Computed values

| compound | space group | system | functional | remark | a-axis κ_ph within one 100 nm crystallite [W/mK] | κ_L along b in a single 100 nm grain [W/mK] | κ_L ∥ c (within one 100 nm grain) [W/mK] |
|---|---|---|---|---|---|---|---|
| ZnZrNb₂O₈ | P2 | at T = 600 K | DFT (r2SCAN) | - | 2.0 | 1.4 | 2.5 |
| Mo₂O₅ | Pmmn | at T = 600 K | r²SCAN+U+rVV10 | - | 5.2 | 3.6 | 3.9 |
| AuAlS₂ | R-3m | at T = 300 K | DFT (r2SCAN) | - | 9.2 | 9.2 | 9.6 |
| Ga2Ti7O6 | C2/m | at 600 K | DFT (r2SCAN) | metallic, and in good metals electrons carry most of the heat; by r2SCAN, their part is 6.8 W/(m K) at 300 K; the lattice part leaves out scattering by electrons, so may be too high | 3.2 | 5.3 | 3.4 |
| Sc2GeTe4 | C2/m | at 300 K | r²SCAN+rVV10 | - | 0.88 | 1.2 | 0.87 |
| Zn2AlCr3S8 | R-3m | at 300 K | DFT (r2SCAN) | - | 7.6 | 7.6 | 7.0 |
| Gd₃BiO₇ | P-1 | at T = 600 K | DFT (r2SCAN) | - | 1.5 | 1.6 | 1.6 |
| SrTeO3 | P21/c | at 600 K | DFT (r2SCAN) | - | 0.84 | 1.2 | 1.1 |
| CaRu2O6 | Pnma | at 300 K | DFT (r2SCAN) | - | 4.2 | 6.9 | 4.1 |
| Ca₃AlP₃ | Cmce | at T = 300 K | DFT (r2SCAN) | - | 1.9 | 2.0 | 2.1 |
| CdIn₄P₄Se | R3m | at T = 600 K | r²SCAN+rVV10 | - | 3.9 | 3.9 | 1.6 |
| Rb₂Zr₃OF₁₂ | R-3m | at T = 300 K | DFT (r2SCAN) | - | 1.4 | 1.4 | 0.63 |
| CuMgO2 | I41/amd | at 600 K | DFT (r2SCAN) | - | 7.7 | 7.7 | 2.9 |
| DyP₅ | P2₁/m | at T = 600 K | DFT (r2SCAN) | - | 2.0 | 3.0 | 2.4 |
| RhRuF6 | R-3 | at 600 K | DFT (r2SCAN) | - | 6.1 | 6.1 | 9.1 |
| CuGaGeS₄ | I-4 | at T = 600 K | DFT (r2SCAN) | - | 2.6 | 2.6 | 3.0 |